With DFT (PBEsol), we obtain for randomly placed interstitial O atoms in Ni2Si (Pnma) (3.1 per 100 lattice sites) a typical dNN(O–O) of 4.36 angstrom, a typical separation of O from its nearest Si neighbour of 1.76 angstrom, a typical separation of O from its nearest Ni neighbour of 2.06 angstrom, a typical dNN(Si–Si) of 3.08 angstrom, a typical separation of Si from its nearest Ni neighbour of 2.27 angstrom and a typical dNN(Ni–Ni) of 2.52 angstrom.

Calculations on randomly distributed O_N substitutional defects in tetragonal ditungsten nitride (No. 141) (concentration 9% on the nitrogen sublattice, 3.1 per 100 sites overall) with DFT (PBEsol) yield a typical dNN(O–O) of 4.70 angstrom, a typical separation of O from its nearest N neighbour of 2.78 angstrom, a typical separation of O from its nearest W neighbour of 2.13 angstrom, a typical dNN(N–N) of 2.83 angstrom, a typical separation of N from its nearest W neighbour of 2.10 angstrom and a typical dNN(W–W) of 2.71 angstrom.

With DFT (PBEsol), we obtain for randomly placed interstitial O atoms in Mo (Im-3m) (12.0 per 100 lattice sites) a typical dNN(O–O) of 3.16 angstrom, a typical separation of O from its nearest Mo neighbour of 2.00 angstrom and a typical dNN(Mo–Mo) of 2.59 angstrom.

With DFT (PBEsol), we obtain for randomly distributed O_C substitutional defects in hexagonal tungsten carbide (No. 187) (concentration 6% on the carbon sublattice, 2.9 per 100 sites overall) a typical dNN(O–O) of 5.17 angstrom, a typical separation of O from its nearest C neighbour of 2.82 angstrom, a typical separation of O from its nearest W neighbour of 2.21 angstrom, a typical dNN(C–C) of 2.83 angstrom, a typical separation of C from its nearest W neighbour of 2.17 angstrom and a typical dNN(W–W) of 2.81 angstrom.

Calculations on the amorphous phase of Mo80O20 (prepared by the melt-quenching technique) with DFT (PBEsol) (remark: a learned potential made the glass) yield an O-to-closest-O separation (typ.) of 2.55 angstrom, a typical separation between each O atom and its closest Mo atom of 2.04 angstrom and a Mo-to-closest-Mo separation (typ.) of 2.53 angstrom.

Calculations on randomly placed interstitial O atoms in W (Im-3m) (6.0 per 100 lattice sites) with DFT (PBEsol) yield a typical dNN(O–O) of 3.69 angstrom, a typical separation of O from its nearest W neighbour of 1.96 angstrom and a typical dNN(W–W) of 2.66 angstrom.

With DFT (PBEsol), we obtain for a random distribution of interstitial oxygen in tetragonal Al3Ru2 (No. 139) (c = 3.0/100 per lattice site) a typical dNN(O–O) of 4.76 angstrom, a typical separation of O from its nearest Ru neighbour of 2.05 angstrom, a typical separation of O from its nearest Al neighbour of 1.75 angstrom, a typical dNN(Ru–Ru) of 3.02 angstrom, a typical separation of Ru from its nearest Al neighbour of 2.49 angstrom and a typical dNN(Al–Al) of 2.74 angstrom.

With DFT (PBEsol), we obtain for a random distribution of interstitial oxygen in hexagonal tantalum disilicide (No. 180) (c = 5.8/100 per lattice site) (remark: the interstitials may not be on their most stable site) a typical dNN(O–O) of 3.69 angstrom, a typical separation of O from its nearest Ta neighbour of 2.07 angstrom, a typical separation of O from its nearest Si neighbour of 1.69 angstrom, a typical dNN(Ta–Ta) of 3.22 angstrom, a typical separation of Ta from its nearest Si neighbour of 2.59 angstrom and a typical dNN(Si–Si) of 2.54 angstrom.

With DFT (PBEsol), we obtain for randomly placed interstitial O atoms in TiSi2 (Fddd) (6.2 per 100 lattice sites) (remark: the interstitials may not be on their most stable site) a typical dNN(O–O) of 4.22 angstrom, a typical separation of O from its nearest Ti neighbour of 2.20 angstrom, a typical separation of O from its nearest Si neighbour of 1.70 angstrom, a typical dNN(Ti–Ti) of 3.17 angstrom, a typical separation of Ti from its nearest Si neighbour of 2.53 angstrom and a typical dNN(Si–Si) of 2.49 angstrom.

Calculations on randomly placed interstitial O atoms in Ir (Fm-3m) (12.0 per 100 lattice sites) with DFT (PBEsol) yield a typical dNN(O–O) of 2.81 angstrom, a typical separation of O from its nearest Ir neighbour of 1.97 angstrom and a typical dNN(Ir–Ir) of 2.58 angstrom.

With DFT (PBEsol), we obtain for randomly placed interstitial O atoms in Ta (Im-3m) (6.0 per 100 lattice sites) a typical dNN(O–O) of 4.12 angstrom, a typical separation of O from its nearest Ta neighbour of 2.01 angstrom and a typical dNN(Ta–Ta) of 2.78 angstrom.

With DFT (PBEsol), we obtain for a random distribution of interstitial oxygen in tetragonal copper dialuminide (No. 140) (c = 11.9/100 per lattice site) (remark: a cell changed shape, which a film might not allow) a typical dNN(O–O) of 4.45 angstrom, a typical separation of O from its nearest Cu neighbour of 3.11 angstrom, a typical separation of O from its nearest Al neighbour of 1.89 angstrom, a typical dNN(Cu–Cu) of 2.36 angstrom, a typical separation of Cu from its nearest Al neighbour of 2.52 angstrom and a typical dNN(Al–Al) of 2.74 angstrom.

With DFT (PBEsol), we obtain for randomly placed interstitial O atoms in WSi2 (I4/mmm) (5.8 per 100 lattice sites) a typical dNN(O–O) of 3.91 angstrom, a typical separation of O from its nearest W neighbour of 2.07 angstrom, a typical separation of O from its nearest Si neighbour of 1.79 angstrom, a typical dNN(W–W) of 3.14 angstrom, a typical separation of W from its nearest Si neighbour of 2.54 angstrom and a typical dNN(Si–Si) of 2.57 angstrom.

Calculations on randomly placed O atoms on N sites in Ta2N (P-3m1) (12.1 per 100 lattice sites, or 36% of the N sites) with DFT (PBEsol) (remark: a cell changed shape, which a film might not allow) yield a typical dNN(O–O) of 2.85 angstrom, a typical separation of O from its nearest N neighbour of 2.87 angstrom, a typical separation of O from its nearest Ta neighbour of 2.20 angstrom, a typical dNN(N–N) of 2.91 angstrom, a typical separation of N from its nearest Ta neighbour of 2.16 angstrom and a typical dNN(Ta–Ta) of 2.80 angstrom.